Computed values

| formula | system | functional | remark | initial-state Bader charge of Ta (no core hole) [e] | Bader charge of Ta with the core hole (hole charge included) [e] |
|---|---|---|---|---|---|
| bare θ-TaN(0001), ending in Ta | surface Ta atom (bonded to 3 N, and to 2 Cl of the adsorbate; level with the adsorbate-free surface's top heavy atom) beside reacted MoO2Cl2 (split into ClMo (on Ta), 2 × O (on Ta) and Cl (on Ta)), 1.12 nm⁻² coverage | r2SCAN on r2SCAN+rVV10 geometries | the surface is metastable, as it has a lower form; other products may be lower | 1.04 | 0.49 |